r2SCAN+D4 run on monoclinic ordered Mg0.5Zn1.5SiO4 in Cm, monoclinic finished: conduction-band effective mass = 0.33 m_e
GW (G0W0 from PBEsol) run on rhombohedral ScMg3AlO6 (scandium magnesium aluminum oxide) in R3m, rhombohedral finished: calculated minimum direct band gap = 5.552 eV
rMS-RPBEl run on ScNi2Pb in Fm-3m finished: average volume per atom = 15.9 Å³/atom
r2SCAN run on hexagonal RbIrTe2 (rubidium iridium telluride) in P6_3/mmc, hexagonal finished: mh* (harmonic average over directions) = 1.256 m_e
PBEsol run on wurtzite CdSe, +2.25% shear, axes [1-100] and [0001] finished: elastic strain energy = 0.572 meV per atom, shearing stress = 0.289 GPa
r2SCAN+SOC run on MgCuGaSe3 in Cm finished: calculated band gap Eg = 0.58 eV
optB86b-vdW run on orthorhombic VCrB2 (vanadium chromium boride) in Amm2, orthorhombic, at 5 gigapascals finished: density of states within about 0.2 eV of the Fermi energy = 0.555 states/eV per atom, average vF = 3.475 10⁵ m/s
WC run on monoclinic Li2MgHfSe4 (lithium magnesium hafnium selenide) in P2/m, monoclinic (remark: doubtful: it includes the strain energy of another functional's geometry) finished: formation energy from the elements = -1.31 eV/atom
HSE06+D3(BJ) run on Ti3S5Se in R3 finished: lowest zone-center optical phonon frequency (negative if imaginary) = 113.8 1/cm
r2SCAN run on monoclinic Ta4ZrNbC2N4 in Cm, monoclinic finished: average volume per atom = 12.0 Å³/atom
r2SCAN-L run on orthorhombic W2RuNi intermetallic in Pmm2, orthorhombic, -1% uniaxial strain parallel to [001] (remark: doubtful: the average over energy may be far from the value at the Fermi level itself, and can even change the other way) finished: density of states within about 0.2 eV of the Fermi energy = 0.918 states/eV per atom
optB88-vdW run on monoclinic ordered Hf0.5Zr0.5TaSe4 in C2/m, monoclinic (remark: doubtful: it includes the strain energy of another functional's geometry) finished: formation energy from the elements = -1.06 eV/atom
PBE0 run on tetragonal Al2Se2Te in I4_1md, tetragonal, -3% uniaxial strain parallel to [100] finished: calculated minimum direct band gap = 3.964 eV
MS1 run on tetragonal BaRu2C2 (barium ruthenium carbide) in I4/mmm, tetragonal finished: density of states within about 0.2 eV of the Fermi energy = 0.472 states/eV per atom
DSH+SOC run on La4S2TeSeH4 in C2/m, +1.5% biaxial strain in the (010) plane, other dimensions held finished: calculated band gap Eg = 2.91 eV
PET-OMAD-S (machine-learned potential) run on rhombohedral ordered GaP0.4As0.4Sb0.2 in R3m, rhombohedral finished: shear modulus (VRH average) = 35.85 GPa, Hill-averaged Young's modulus = 90.86 GPa, single-crystal elastic constant C11 = 118.3 GPa, single-crystal elastic constant C12 = 41.52 GPa, single-crystal elastic constant C13 = 33.44 GPa, single-crystal elastic constant C33 = 132.5 GPa
HSE06 run on orthorhombic La2CdO2 (lanthanum cadmium oxide) in Fmmm, orthorhombic finished: density of states within about 0.4 eV of the Fermi energy = 0.426 states/eV per atom
r2SCAN+rVV10 run on monoclinic Sr2CrNbO6 (strontium chromium niobium oxide) in C2/m, monoclinic, +1% uniaxial strain parallel to [010] (remark: not the ground state) finished: total magnetic moment per atom = 0.30 μB/atom
LDA run on LaLuP2 in P4/mmm finished: density of states within about 0.2 eV of the Fermi energy = 0.127 states/eV per atom
PET-MAD-S 1.6 (machine-learned potential) run on trigonal Mg3Hg2ZnS6 (magnesium mercury zinc sulfide) in P3m1, trigonal finished: single-crystal elastic constant C44 = 16.85 GPa, polycrystalline Poisson's ratio ν (Hill average) = 0.354, polycrystalline longitudinal sound velocity = 4.401 km s⁻¹, isotropic aggregate VS = 2.092 km s⁻¹, elastic Debye temperature θD = 245.4 K
LDA run on Sn5Ge3 in P1 (remark: doubtful: it includes the strain energy of another functional's geometry) finished: formation energy from the elements = 0.09 eV/atom
optB86b-vdW run on VRuNi in P-6m2 finished: average volume per atom = 12.5 Å³/atom
LDA run on tetragonal CsKHgO2 (cesium potassium mercury oxide) in I4mm, tetragonal, same cell size and shape as CsRbHgO2 finished: calculated band gap Eg = 1.89 eV
PET-OMat-S (machine-learned potential) run on rhombohedral BaPdCuAl intermetallic in R3m, rhombohedral finished: lowest zone-center optical phonon frequency (negative if imaginary) = 52.98 1/cm